According to HSE06, polar orthorhombic ZrO2 (space group Pca2_1) with 3.12% of the cations replaced by La and 3.12% by Ta (stress-free, one quasi-random Zr30LaTaO64 cell) (remark: not checked against measurements) has a mean electronic dielectric constant of 4.69. According to r²SCAN, the tetragonal P42/nmc phase of HfO2 with La (12.5% of cation sites) and Ge (6.25% of cation sites), charge-balanced by vacancies on 3.12% of the O sublattice (stress-free, one quasi-random Hf26La4Ge2O62 cell) (remark: not checked against measurements; the tetragonal cell is distorted, and is tetragonal only on average) has a mean electronic dielectric constant of 4.60. At the PBEsol level, polar orthorhombic HfO2 (space group Pca2_1) with 6.25% of the cations replaced by La and 6.25% by Ta (stress-free, one quasi-random Hf28La2Ta2O64 cell) (remark: not checked against measurements) shows a mean electronic dielectric constant of 5.20. According to HSE06, tetragonal (P42/nmc) Hf0.5Zr0.5O2 with Ce on 9.38% of the cation sites (stress-free, one quasi-random Zr15Hf14Ce3O64 cell) (remark: not checked against measurements) has a mean electronic dielectric constant of 4.71. According to PBEsol, tetragonal P42/nmc ZrO2 with Ca substituting 3.12% of the cation sites and charge-compensating vacancies on 1.56% of the O sites (clamped to the polar phase's (001) plane at -1% biaxial strain, in its own lowest orientation, one quasi-random Zr31CaO63 cell) (remark: not checked against measurements) has a mean electronic dielectric constant of 5.50. At the PBEsol level, tetragonal P42/nmc HfO2 with Y substituting 6.25% of the cation sites and charge-compensating vacancies on 1.56% of the O sites (clamped to the polar phase's (001) plane at +3% biaxial strain, in its own lowest orientation, one quasi-random Hf30Y2O63 cell) (remark: not checked against measurements; the tetragonal cell is distorted, and is tetragonal only on average) shows a mean electronic dielectric constant of 4.87. According to HSE06, monoclinic (P21/c) HfO2 with Sc on 12.5% of the cation sites and Ta on 12.5% of the cation sites (stress-free, one quasi-random Hf24Sc4Ta4O64 cell) (remark: not checked against measurements) has a mean electronic dielectric constant of 4.36. At the PBEsol level, zirconium-doped HfO2 in the polar Pca2_1 phase, Zr on 50% of cation sites (stress-free, one quasi-random Hf16Zr16O64 cell) (remark: not checked against measurements) shows a mean electronic dielectric constant of 5.33. At the r²SCAN level, t-phase Hf0.5Zr0.5O2 (space group P42/nmc) (clamped to the polar phase's (001) plane at 0% biaxial strain, in its own lowest orientation, one quasi-random Hf16Zr16O64 cell) (remark: not checked against measurements) shows a mean electronic dielectric constant of 4.89. At the PBEsol level, gadolinium and scandium co-doped monoclinic HfO2 (P21/c) on 3.12% and 3.12% of cation sites respectively, with 1.56% of O sites vacant for charge compensation (stress-free, one quasi-random Hf30GdScO63 cell) (remark: not checked against measurements) shows a mean electronic dielectric constant of 4.90. According to r²SCAN, Sc/F co-substituted polar orthorhombic HfO2, Sc at 12.5% of the cation sublattice and F at 6.25% of the anion sublattice (stress-free, one quasi-random Hf28Sc4O60F4 cell) (remark: not checked against measurements) has a mean electronic dielectric constant of 4.56. According to r²SCAN, 6.25 cat% Al-doped t-ZrO2 (P42/nmc) with charge-compensating vacancies on 1.56% of the oxygen sites and dopants filling, one after another, neighboring cation layers normal to the polar-phase b axis (stress-free, Zr30Al2O63 cell) (remark: not checked against measurements) has a mean electronic dielectric constant of 5.00. At the LDA level, tetragonal P42/nmc Hf0.5Zr0.5O2 with Dy substituting 18.8% of the cation sites and charge-compensating vacancies on 4.69% of the O sites (stress-free, one quasi-random Hf13Zr13Dy6O61 cell) (remark: not checked against measurements; the tetragonal cell is distorted, and is tetragonal only on average; nearer to cubic than to tetragonal) shows a mean electronic dielectric constant of 5.18. According to r²SCAN, tetragonal (P42/nmc) Hf0.5Zr0.5O2 with Ga on 12.5% of the cation sites and compensating vacancies on 3.12% of the O sites (stress-free, one quasi-random Hf14Zr14Ga4O62 cell) (remark: not checked against measurements; the tetragonal cell is distorted, and is tetragonal only on average) has a mean electronic dielectric constant of 4.76. According to PBEsol, tetragonal P42/nmc HfO2 co-doped with La on 3.12% of cation sites and F on 1.56% of anion sites (stress-free, one quasi-random Hf31LaO63F cell) (remark: not checked against measurements; the tetragonal cell is distorted, and is tetragonal only on average) has a mean electronic dielectric constant of 5.11. At the r²SCAN level, Hf0.5Zr0.5O2 in the polar orthorhombic Pca2_1 structure with Al replacing 6.25% and Ga replacing 6.25% of the cations, charge-balanced by vacancies on 3.12% of the O sites (stress-free, one quasi-random Hf14Zr14Al2Ga2O62 cell) (remark: not checked against measurements; the polar phase is strongly distorted) shows a mean electronic dielectric constant of 4.66. According to HSE06, Lu-doped monoclinic Hf0.5Zr0.5O2 (P21/c) with Lu on 12.5% of cation sites and charge-compensating vacancies on 3.12% of O sites (stress-free, one quasi-random Hf14Zr14Lu4O62 cell) (remark: not checked against measurements) has a mean electronic dielectric constant of 4.24. At the LDA level, Hf0.5Zr0.5O2 in the polar orthorhombic Pca2_1 structure with Y replacing 3.12% and Ga replacing 3.12% of the cations, charge-balanced by vacancies on 1.56% of the O sites (stress-free, one quasi-random Hf15Zr15YGaO63 cell) (remark: not checked against measurements) shows a mean electronic dielectric constant of 5.26. According to HSE06, Co-doped monoclinic ZrO2 (P21/c) with Co on 6.25% of cation sites and charge-compensating vacancies on 3.12% of O sites (stress-free, one quasi-random Zr30Co2O62 cell) (remark: not checked against measurements) has a mean electronic dielectric constant of 4.44. At the PBEsol level, monoclinic (P21/c) ZrO2 with Sc on 3.12% of the cation sites and Ta on 3.12% of the cation sites (stress-free, one quasi-random Zr30ScTaO64 cell) (remark: not checked against measurements) shows a mean electronic dielectric constant of 5.32. According to LDA, O-deficient t-Hf0.5Zr0.5O2 (P42/nmc) with 1.56% of O sites vacant and uncompensated (stress-free, one quasi-random Hf16Zr16O63 cell) (remark: not checked against measurements) has a mean electronic dielectric constant of 5.65. At the PBEsol level, tetragonal P42/nmc Hf0.5Zr0.5O2 co-doped with La on 6.25% of cation sites and F on 3.12% of anion sites (stress-free, one quasi-random Hf15Zr15La2O62F2 cell) (remark: not checked against measurements) shows a mean electronic dielectric constant of 5.27. According to LDA, P21/c-phase ZrO2 with 12.5% of the cation sites taken by Y and 6.25% of the anion sites taken by F (stress-free, one quasi-random Zr28Y4O60F4 cell) (remark: not checked against measurements) has a mean electronic dielectric constant of 5.00. At the LDA level, tetragonal HfO2:Y,Nb (P42/nmc, 6.25% Y and 6.25% Nb relative to all cations) (clamped to the polar phase's (001) plane at -2% biaxial strain, in its own lowest orientation, one quasi-random Hf28Y2Nb2O64 cell) (remark: not checked against measurements; the tetragonal cell is distorted, and is tetragonal only on average) shows a mean electronic dielectric constant of 5.21. At the PBEsol level, monoclinic (P21/c) Hf0.5Zr0.5O2 with Nb on 12.5% of the cation sites and N on 6.25% of the anion sites (stress-free, one quasi-random Hf14Zr14Nb4O60N4 cell) (remark: not checked against measurements) shows a mean electronic dielectric constant of 5.64. According to r2SCAN+rVV10, monoclinic (P21/c) Hf0.5Zr0.5O2 with Y on 18.8% of the cation sites and compensating vacancies on 4.69% of the O sites (stress-free, one quasi-random Hf13Zr13Y6O61 cell) (remark: not checked against measurements) has a mean electronic dielectric constant of 4.50. According to PBEsol, tetragonal ZrO2:La,Nb (P42/nmc, 6.25% La and 6.25% Nb relative to all cations) (stress-free, one quasi-random Zr28La2Nb2O64 cell) (remark: not checked against measurements) has a mean electronic dielectric constant of 5.61. According to HSE06, Pb-doped monoclinic ZrO2 (P21/c) with Pb on 3.12% of cation sites and charge-compensating vacancies on 1.56% of O sites (stress-free, one quasi-random Zr31PbO63 cell) (remark: not checked against measurements) has a mean electronic dielectric constant of 4.57. At the LDA level, monoclinic (P21/c) HfO2 with Gd on 6.25% of the cation sites and F on 3.12% of the anion sites (stress-free, one quasi-random Hf30Gd2O62F2 cell) (remark: not checked against measurements) shows a mean electronic dielectric constant of 4.88. According to r2SCAN+rVV10, tetragonal (P42/nmc) Hf0.5Zr0.5O2 with Al on 6.25% of the cation sites and compensating vacancies on 1.56% of the O sites (clamped to the polar phase's (111) plane at -2% biaxial strain, in its own lowest orientation, one quasi-random Hf15Zr15Al2O63 cell) (remark: not checked against measurements; the tetragonal cell is distorted, and is tetragonal only on average) has a mean electronic dielectric constant of 4.75. At the r²SCAN level, tetragonal (P42/nmc) Hf0.25Zr0.75O2 with uncompensated vacancies on 6.25% of the O sites (stress-free, one quasi-random Zr24Hf8O60 cell) (remark: not checked against measurements) shows a mean electronic dielectric constant of 5.92. At the LDA level, tetragonal P42/nmc HfO2 with Cr substituting 18.8% of the cation sites and charge-compensating vacancies on 4.69% of the O sites (stress-free, one quasi-random Hf26Cr6O61 cell) (remark: not checked against measurements; the tetragonal cell is distorted, and is tetragonal only on average) shows a mean electronic dielectric constant of 5.64.